Within PBEsol, a (001)-oriented surface of LiCl (space group #136) (film 11.8 angstroms in thickness) is found to have a surface energy of 0.3 J/m². Cd2Hg8Se3S5Te2 (space group #5) was studied in r2SCAN, where its density equals 7.176 g/cm³, its mean distance to the nearest neighbour equals 2.609 Å, its lattice constant a equals 6.147 Å, its lattice constant b equals 30.40 Å, its lattice constant c equals 6.147 Å and its β of the conventional cell equals 90.00 °. LaGaO3 (space group #74) was studied in HSE06+BSE, where its refractive index at 589 nm with excitons equals 2.172. A neutral H interstitial in Ge2OF4 (space group Cc) (28-atom cell) was studied in LDA, where its net spin moment of the cell equals 1 μB and its largest spin moment on one atom equals 0.681 μB. Within LDA, a (11-20)-oriented surface of Ir2CoAl (space group #156) (film 4.1 angstroms in thickness) (remark: doubtful: it includes the strain energy of another functional's geometry) is found to have a surface energy of 3.1 J/m². Ga7P2As5 (space group #8) was studied in HSE06, where its calculated widest gap near the Fermi level equals 1.726 eV and its calculated gap between filled and empty levels equals 1.726 eV. Within HSE06, a (10-10)-oriented surface of Hf3Ir3GaGe2 (space group #189) (film 5.6 angstroms in thickness) is found to have a work function of 4.2 eV. Ta2CSeS (space group #10) was studied in HSE06+D3(BJ), where its formation energy equals -1.0 eV per atom. An Ag(Pt) center (11-fold site) in MnPt5P (space group #123) (1 out of 20) was studied in HSE06 (remark: doubtful), where its net spin moment of the cell equals 19.54 μB. ZnCd3Si4As8 (space group C2) was studied in PBE0 (remark: doubtful: it includes the strain energy of another functional's geometry), where its energy of mixing from ZnSiAs2 and CdSiAs2 in the I-42d structure equals 8.388 meV/atom. A Nb(Ir) center (site 1 of 2) in TaIr (space group #51) (1 out of 12) was studied in OFR2, where its density of states within about 0.4 eV of the Fermi level equals 0.782 states/eV per atom. Within optB88-vdW, the (001) surface of Sr2CuP2O8 (space group C2/m) (18.8 Å film) (remark: not the ground state) is found to have a largest spin moment on one atom of 0.572 μB.